First-principles data

formula	symmetry	case	functional	remark	result
InGaZnO₄ in the amorphous phase	-	O atom (bonded to 1 In, 1 Ga and 2 Zn; 3.96 Å from the defect) at interstitial H (charge +1; as a hydroxyl; nearest metals Zn at 2.3 Å, Ga at 2.4 Å, Zn at 2.8 Å, In at 3.0 Å and Ga at 3.1 Å)	LAK on r²SCAN geometries	such values missed their lab check; a learned potential made the glass; the structure isn't a minimum in HSE06; includes a lasting rearrangement of the glass	¹⁷O C_Q -3.48 MHz
splitting of Si(OSiH₃)₂(CH₃)–OSiH₃ (a cluster mimicking low-k organosilica) at the Si–O bond by NH₂O⁻ under aqueous conditions	-	associative attack at 1 molar etchant, with 3 more water molecules included explicitly	ωB97M-V/SMD//B3LYP-D4	this method missed its lab check	relative Gibbs energy of the pre-reactive complex (25 °C, separated reactants as zero) 35.6 kJ mol⁻¹; ΔG of TS1 for Si-O bond formation at 25 °C with respect to the separate reactants 40.2 kJ mol⁻¹; Gibbs free energy of the intermediate (adduct) relative to the separated reactants at 25 °C 5.0 kJ mol⁻¹; ΔG of TS2 vs. separated reactants (Si–O cleavage, 25 °C) 42.8 kJ mol⁻¹; free energy of the product complex with respect to the isolated reactants at 25 °C 8.3 kJ mol⁻¹
adsorbed CH₃CHCH₂ on Rh(111) with preadsorbed CH₃C at 4.0 per nm²	-	1.01 nm² surface supercell	optB88-vdW//rev-vdW-DF2	the same calculation in rev-vdW-DF2 missed its lab check on clean surfaces	E_ads (negative if bound) -1.10 eV; ΔE_ads relative to the clean surface (positive = weaker adsorption) 0.16 eV
Bi₂Hf	Pnnm	after r2SCAN structural relaxation, unit cell with c < a < b	PBEsol + Boltzmann transport with a constant mean free path	not checked against measurements; without dispersion, so weakly bound layers or chains may lie too far apart	transverse Lorentz-force magnetoresistance Δρ/ρ (mean over three axes, B × MFP = 100 T nm) 5.4 %; transverse Lorentz-force magnetoresistance Δρ/ρ (mean over three axes, B × MFP = 1000 T nm) 110 %; orbital LMR at B × MFP = 100 T nm (mean of three axes) 1.5 %; orbital LMR at B × MFP = 1000 T nm (mean of three axes) 13 %
gaseous MgBr(NH2)	-	name: amidobromomagnesium	CCSD(T)//ωB97X-D3(BJ)	not checked against measurements	ionization energy without geometry relaxation 9.21 eV; adiabatic ionization potential 8.93 eV; vertical first electron affinity 0.23 eV; adiabatic electron affinity 0.70 eV; vertical detachment energy of the anion 1.41 eV
amorphous In-Ga-Zn oxide (In:Ga:Zn = 2:2:1)	-	Ga atom (bonded to 5 O; 3.75 Å from the defect) at interstitial H (charge -1; as a hydroxyl; nearest metals In at 2.5 Å, Zn at 2.5 Å, In at 2.9 Å, Zn at 3.0 Å and In at 3.2 Å)	r2SCAN	not checked against measurements; a learned potential made the glass; metals trap two of the electrons, and in HSE06 such forms are almost never as stable as charge +1; includes a lasting rearrangement of the glass; without the cell's charged background, about 0.2 eV higher per unit of positive charge; with the core hole its sign may differ	Ga 1s BE shift (initial state only) vs. mean Ga BE of the defect-free film -0.31 eV; ΔE_B(Ga 1s, initial state) with respect to the same site in the defect-free cell -0.10 eV
clean W(110)	-	reaction Mo(cht)(CO)3 → Mo(cht)(CO)2* + CO* (Mo(cht)(CO)3 = tricarbonyl(cycloheptatriene)molybdenum) at a full inhibitor layer of acetic acid (bound by AcOH → C2H3O2* + ½ H2; 7.4 per nm²), 1.48 nm² slab cell, gas phase at 10 Pa	transition-state theory on optB88-vdW//r²SCAN+rVV10	not checked against measurements; from a constrained structure, not a true saddle; the final products' energy is unknown; with estimated vibrations	log10(net TOF / s⁻¹) at 150 °C, without competing reactions -72.0; log10(net TOF / s⁻¹) at 250 °C, without competing reactions -59.1; log10(net TOF / s⁻¹) at 350 °C, without competing reactions -50.3
In-Ga-Zn oxide (amorphous, 1:3:2 metal atomic ratio)	-	O vacancy (charge +1; the missing O was bonded to 1 In, 1 Ga and 1 Zn; nearest metals Zn at 1.7 Å, Ga at 1.9 Å, In at 2.6 Å, Ga at 3.0 Å and Ga at 3.0 Å)	r2SCAN	not checked against measurements; a learned potential made the glass; this form is never the stable one in HSE06	overall ESR hyperfine broadening from In, Ga and H nuclei (standard deviation σ) 68.3 mT; second-moment width √M_2 of the full In, Ga and H ESR hyperfine envelope omitting the nucleus with the largest share of M_2 11.2 mT; spin participation ratio (as a fraction of a cell of about 170 atoms) 0.045
the C11b WSi2(110) / 4 atomic planes of rock-salt TiN(001) / C11b WSi2(110) junction	-	listed from the bottom up, matched at 6:12:6 surface cells, strained by up to 2.3%, each crystal's close-packed rows turned from the last one's by 3° then 3°	PBEsol	the same calculation in r2SCAN missed its lab check; an idealized interface	adhesive work between TiN and the WSi₂ above it 1.54 J m⁻²
Si	-	Ag_Si-Hᵢ pair, total spin moment of 2 μB in the 0 charge state and 1 μB in the -1 charge state	DD-r²SCAN + one-dimensional multiphonon theory with HSE06 coupling	the spin is unsure; from an extrapolated curve; other routes probably dominate; such values missed their lab check badly, and real capture can be far faster	direct multiphonon hole capture cross-section at 300 K, charge state -1 1.5e-24 cm²
aqueous-phase C₇H₅O₃⁻	-	singlet, protonated at phenolic O; ligand, in any protonation state: salicylate	B3LYP-D4/C-PCM with no outer waters	-	O–H distance for the bond involving the most positive hydrogen atom 1.016 Å; zero-point energy (ZPE) 280.1 kJ mol⁻¹
Ge	Fd-3m	shear displacement of 1/6[11-2] across the (111) slip plane, slip between the narrowly spaced planes (glide set), biaxial in-plane strain of +2%	r2SCAN	-	modulus of the Burgers vector for this slip 2.364 Å
gas-phase reaction Si2H6 → SiH3SiH + H2	-	-	CCSD(T)//PBE0-D3(BJ)	not checked against measurements	298 K enthalpy of reaction 232.9 kJ mol⁻¹
an O vacancy near the interface of amorphous HfO2 on amorphous InGaZnO4	-	2.0 Å into the amorphous InGaZnO4 from interface 2, total charge +1, reaction: H in the O vacancy → the vacancy + H on a nearby anion	r2SCAN	one path at one site in one model; the reactants have a lower arrangement; not checked against measurements	forward energy barrier 1.16 eV; energy difference between final and initial states, E_f − E_i -0.40 eV
α-cristobalite SiO₂(101) with a single-silanol density of 4.9 nm⁻²	-	band of the antisymmetric N-C stretch of CH3 bonded to N (mixed with the skeletal bend at Si bonded to C, two N and O; the higher in wavenumber of 2 such; one mode per cell) at the reacting site after the step O-H* + SiMe2(NMe2)2 → O-SiMe(NMe2)2* + CH4, 1.6 nm² supercell	rev-vdW-DF2	the product may have lower forms	mean bond distance of the stretching bonds 1.453 Å
monoclinic HfO₂(010) sandwiched between TiN(001) electrodes	-	Ti atom (bonded to 5 N at 2.05 to 2.16 Å; 2.1 Å from the defect's centre; in the electrode's outer plane) at an O vacancy (2.0 Å into the monoclinic HfO2(010) from the electrode's outer plane) in a stack	PBEsol ΔSCF on r²SCAN geometries	atoms' shifts narrowly missed their lab check; one small model of the interface; the stack has a lower, rebuilt form	Ti 2p BE shift vs. the same atom without the defect -0.34 eV; contribution of initial-state effects to the titanium 2p XPS shift compared with the same atom without the defect -0.43 eV; final-state component of the Ti 2p CLS vs. the same atom in the defect-free cell 0.09 eV
Nb_Si in CoSi₂(111) (Si termination, depth 1.5 Å)	-	-	rev-vdW-DF2	this method missed its lab check on pure metals; the thin clean slab is slightly more stable with its upper planes slid	E_f(Nb_Si) with respect to solid Nb and Si 0.49 eV; impurity segregation energy, E(this site) − E(same site type 6.1 Å deep) 0.05 eV
[In(H₂O)₆]³⁺(aq) + C₆H₄O₂²⁻(aq) ⇌ [In(C₆H₄O₂)(H₂O)₄]⁺(aq) + 2 H₂O	-	ligand, in any protonation state: catecholate	DLPNO-CCSD(T)/CBS//B3LYP-D4 plus ωB97M-V/SMD solvation with no outer waters	the same calculation in ωB97M-V/SMD missed its lab check; the method's mean absolute error on like measurements is 9.5 log units	log K for binding at 25 °C 40.3
In-Ga-Zn oxide (amorphous, 3:1:2 metal atomic ratio)	-	O atom (bonded to 3 In; 3.59 Å from the defect) at interstitial H (charge -1; as a hydroxyl; nearest metals In at 2.3 Å, In at 2.4 Å, In at 2.4 Å, In at 2.8 Å and In at 2.9 Å)	HSE06 on r²SCAN geometries	such values missed their lab check; a learned potential made the glass; it may ionize in a larger cell; metals trap two of the electrons, and in HSE06 such forms are almost never as stable as charge +1	¹⁷O C_Q 5.66 MHz
Ti5Si3	P63/mcm	Cu migration by the vacancy mechanism, on Ti's site, paired with a vacancy of Ti	r2SCAN	-	Cu magnetic moment in the lowest-energy configuration 0.01 μB; ground-state relaxation volume -11.0 Å^3; shortest Cu-Si distance in the lowest-energy state 2.56 Å; shortest Cu-Ti distance in the lowest-energy state 2.59 Å
bare Mo(110)	-	TaCl5 adsorbed on a full inhibitor layer of butanethiol (bound by BuSH → C4H9S* + ½ H2; 5.9 per nm²), 1.54 nm² cell	transition-state theory on optB88-vdW//r²SCAN+rVV10	not checked against measurements; with estimated vibrations	E_a(molecular desorption, 400 °C) in the Arrhenius rate law 0.68 eV; 250 °C rate constant for desorption as the intact molecule, as log10(k/s⁻¹) 10.1; 400 °C rate constant for desorption as the intact molecule, as log10(k/s⁻¹) 11.6; 550 °C rate constant for desorption as the intact molecule, as log10(k/s⁻¹) 12.5
gaseous CuCp(OH2)	-	name: aqua(cyclopentadienyl)copper	ωB97M-V//ωB97X-D3(BJ)	-	Cu 4s contribution to the orbital occupied by the extra electron in the fragmented anion 90 %; excess-electron orbital weight outside the occupied shells of the isolated atoms (dissociated anion) 6 %; r_rms of the excess-electron orbital (fragmented anion) 2.2 Å
a Si dangling bond (backed by two O and one Si) near the interface of SiO2 on Si(001) (model 2)	-	0.9 Å into the amorphous SiO2 from interface 1, total charge 0, reaction: Si• + H2 → Si-H + H	r2SCAN	one path at one site in one model; the same calculation in HSE06 missed its lab check	IS energy referenced to the separated reactants, neutral dangling bond and gas-phase H₂ -0.03 eV; E_TS relative to neutral DB + H₂(g) 0.85 eV; reaction energy for infinitely separated reactants and products 0.92 eV
NiSi	Pnma	MnP-type phase, cell edges b < a < c, stretched along [011] with zero transverse and shear stresses	r2SCAN	the structure may change to another form before the highest stress	separation of the neighboring nickel atoms pulled apart most under tensile loading to 15% strain 3.473 Å; separation of the neighboring nickel atoms pulled apart most under tensile loading to 17.5% strain 3.590 Å; separation of the neighboring nickel atoms pulled apart most under tensile loading to 18.8% strain 3.649 Å; separation of the neighboring nickel atoms pulled apart most under tensile loading to 19.4% strain 3.680 Å
the gas-phase reaction La(iPrCp)3 + H2O → La(iPrCp)2(OH) + iPrCpH	-	-	transition-state theory on ωB97M-V//PBE0-D3(BJ)	not checked against measurements; the saddle lies below the separated products; the barrier from the reactants' complex may be much higher	log10 of the pseudo-first-order rate coefficient (s⁻¹) at 200 °C under 100 Pa of the co-reactant -1.7; log10 of the pseudo-first-order rate coefficient (s⁻¹) at 300 °C under 100 Pa of the co-reactant -1.0; log10 of the pseudo-first-order rate coefficient (s⁻¹) at 400 °C under 100 Pa of the co-reactant -0.4
H elimination from cyclo[CH₂CH₂CH₂CH₂CH₂CH₂CHCH]* to give cyclo[CH₂CH₂CH₂CHCH₂CH₂CHCH]* + H* on the Si-terminated (011) face of IrSi (b < a < c)	-	-	rev-vdW-DF2	not checked against measurements	Δ_rE for separately adsorbed species -0.25 eV
the reaction SiF2N(CH3)2* → SiFN(CH3)2* + F* on Si-terminated NbSi2(10-12)	-	-	rev-vdW-DF2	this method missed its lab check	activation energy (E_a) relative to the adsorbed reactant state 1.09 eV
V_O + H near the interface of a-HfO₂ on a-In₂O₃	-	a-HfO₂ side of interface 1, d = 1.0 Å	HISS	one site in one model; one charge is only metastable; the passivant doesn't stay bonded at the defect; a nearby site is lower; a lower state of another sort isn't counted; its depth differs with its charge; the same calculation in HSE06 missed its lab check	thermodynamic charge-state transition energy (+3/+1) measured from the valence band top of amorphous In₂O₃ 3.20 eV
(0001) face of 4H-SiC with each surface silicon capped by a single OH group	-	band of the O-H stretch of hydrogen-bonded OH bonded to Si (one mode per cell) at the reacting site after the step O-H* + SiMe3(NMe2) → O-SiMe3* + HNMe2, 1.0 nm² supercell	r²SCAN+rVV10	not checked against measurements; an idealized termination; the product may have lower forms	per-cell infrared absorption intensity for light polarized normal to the surface 82 km/mol
gas-phase reaction TaCl4(NHEt) → TaHCl4 + HN=CHMe	-	-	PBE0-D3(BJ)	not checked against measurements	molar enthalpy of reaction, Δ_rH_m, at 298 K 209.0 kJ mol⁻¹; entropy of reaction, ΔS_rxn (T = 298 K, P = 1 bar) 169 J/(mol K)
the gas-phase dissociation RuCpCl(CO)⁺ → RuCpCl + CO⁺	-	-	ωB97M-V//ωB97X-D3(BJ)	not checked against measurements	0 K dissociation energy 7.70 eV
asymmetric 52.2° grain boundary (5 -11 3)/(-5 -9 7) (Σ31) in CsCl-type RhAl	-	-	r2SCAN	not checked against measurements; may depend on the cell's size	grain boundary energy 1.71 J m⁻²